Simulation summary

compound  symmetry  system  method  elastic strain energy [meV atom⁻¹]  mean biaxial stress (tension positive) [GPa]
high quartz (SiO₂)  -  -1.5% biaxial strain in the (0001) plane  non-SCC DFTB (tight binding)  2.517  -2.061
TiVSi4  Amm2  +1.2% biaxial strain in the (010) plane  PET-OMat-S (machine-learned potential)  2.161  2.200